Simulation summary

crystal & case & functional & remark & energy relative to the monoclinic film [meV per formula unit] \\
\hline
antipolar orthorhombic (Pbca) HfO₂ doped with 6.25 cat.% Si & epitaxially strained to the (001) plane of the polar phase at +2% biaxial strain, in its own lowest-energy orientation, single Hf₃₀Si₂O₆₄ SQS & DFT (LDA) & not checked against measurements & 97.2 \\